HSE06 ΔSCF on r2SCAN+rVV10 geometries run on clean (10-10) surface of wurtzite ZnO, surface Zn atom (bonded to 3 O, and to Cl of the adsorbate; 0.1 Å below the adsorbate-free surface's top heavy atom) beside the adsorbed product of the step Si2Cl6 → SiCl3* + SiCl3* (SiCl3 = trichlorosilyl), coverage 0.75 × 10¹⁴ cm⁻² (remark: its lab check passed, but had no case like this; its calibration, in a metal, may not carry over; the product may have lower forms) finished: core-level Zn 2p3/2 binding energy (from the vacuum level of the adsorbate-free surface, calibrated to one measured line) = 1026.42 eV
HSE06 ΔSCF on r2SCAN+rVV10 geometries run on amorphous InGaZnO4 with a surface OH density of 6.9 nm⁻², surface Zn atom (bonded to 4 O; 2.5 Å below the adsorbate-free surface's top heavy atom; one of 2 alike) beside the adsorbed product of the step O-InCl2* + H2O → O-InCl(OH)* + HCl (earlier: InCl3 monomer binds at O-H and loses Cl as HCl), coverage 0.86 × 10¹⁴ cm⁻² (remark: its lab check passed, but had no case like this; one small patch, and a learned potential made the glass; the surface is metastable, as it has a lower form; its calibration, in a metal, may not carry over; the product may have lower forms) finished: core-level Zn 2p3/2 binding energy (from the vacuum level of the adsorbate-free surface, calibrated to one measured line) = 1025.81 eV
r2SCAN ΔSCF on r2SCAN+rVV10 geometries run on rutile SnO2(110) hydroxylated to 4.7 terminal OH and 4.7 bridging OH per nm², Zn atom (bonded to 5 O and Sn of the surface) of the adsorbed product of the step O-H* + O-ZnEt* → (O)2Zn* + C2H6 (earlier: ZnEt2 binds at O-H and loses Et as C2H6), coverage 0.78 × 10¹⁴ cm⁻² (remark: its lab check passed, but had no case like this; its calibration, in a metal, may not carry over; the product may have lower forms) finished: core-level Zn 2p3/2 binding energy (from the vacuum level of the adsorbate-free surface, calibrated to one measured line) = 1027.86 eV
PBEsol ΔSCF on r2SCAN+rVV10 geometries run on bare zinc-blende ZnS(110), surface Zn atom (bonded to 2 S, and to O of the adsorbate; 0.4 Å below the adsorbate-free surface's top heavy atom; one of 2 alike) beside reacted O3 (split into 3 × O (on S and Zn)), coverage 0.82 per nm² (remark: its lab check passed, but had no case like this; its calibration, in a metal, may not carry over; other products may be lower) finished: core-level Zn 2p3/2 binding energy (from the vacuum level of the adsorbate-free surface, calibrated to one measured line) = 1027.26 eV